According to r2SCAN+D3(BJ)-ATM, a ScV₂Ga₄(101) slab [I4/mmm] (12.0 Å thick) has a WF of 4.73 eV.